CaCd2C3N6 (C2/m)
functional: r²SCAN
average distance between Cd and its 6 nearest neighbours: 2.386 angstrom
average distance between Ca and its 6 nearest neighbours: 2.446 angstrom